Calculated properties

PdMnAs in P4/nmm
functional: DFT-r2SCAN
net magnetic moment: 1.35 μB/atom

Cs2TlNiO4 in C2/m
functional: r²SCAN+U
density: 5.79 g/cm³
energy above competing phases: 52 meV/atom